Simulation summary

compound  space group  system  theory  remark  result
LiZn2AlO4  I-42m  -  DFT-PBEsol  -  electron effective mass m* 0.32 m_0
La<sub>3</sub>YBi<sub>4</sub>  Cmmm  shear strain of +2.25% between the [100] and [001] directions  hybrid DFT (HSE06)  -  density of states N(E) averaged over approximately E<sub>F</sub> ± 0.2 eV 0.084 states/eV per atom; energy relative to the unstrained structure 3.107 meV/atom; shear stress 1.259 GPa
ordered In<sub>0.5</sub>Al<sub>0.5</sub>S  C2/c  -  DFT-PBEsol  -  transverse elastic wave velocity in the polycrystal 1.741 km s⁻¹; elastic-constant Debye temperature T<sub>D</sub> 202.7 K
CdSc<sub>4</sub>Zr  P4/mmm  -  hybrid DFT (HSE06)  -  volume 23.8 Å^3/atom
WCo<sub>2</sub>  Fd-3m  in the TaCo<sub>2</sub> lattice  SevenNet-0 (machine-learned potential)  -  softest optical mode frequency at q = 0 (negative if unstable) -83.19 cm^-1
Sc<sub>6</sub>N<sub>3</sub>SO<sub>2</sub>  C2/m  -  hybrid DFT (HSE06)  -  volume 12.2 Å^3/atom
BaSb<sub>2</sub>O<sub>6</sub>  P-31m  -  PET-OMat-S (machine-learned potential)  -  mean κ<sub>lat</sub> (T = 300 K) 6.706 W/(m·K); phonon thermal conductivity perpendicular to the c-axis at 300 K 8.256 W/(m·K); c-axis component of the lattice thermal conductivity tensor at 300 K 3.607 W/(m·K); κ<sub>l</sub>,avg (300 K, no isotope scattering) 6.750 W/(m·K)
ordered AlAs<sub>0.5</sub>P<sub>0.25</sub>Sb<sub>0.25</sub>  I-4  in the Ga<sub>4</sub>As<sub>2</sub>PSb lattice  DFT (r2SCAN)  -  softest optical mode frequency at q = 0 (negative if unstable) 100.1 cm^-1
HfNbVN<sub>3</sub>  P312  -  hybrid DFT (HSE06)  -  heat of formation -1.24 eV atom⁻¹
wurtzite BP  P63mc  -  PET-OMAD-S (machine-learned potential)  -  energy difference ΔE with respect to the zincblende phase 14.22 meV/atom
Co2NiAl  P4/mmm  at 6 GPa  WC  -  calculated bandgap 0.00 eV
NaTl<sub>2</sub>AlF<sub>6</sub>  Fm-3m  -  mBJ  doubtful  directionally averaged hole effective mass (harmonic mean) 2.165 m_0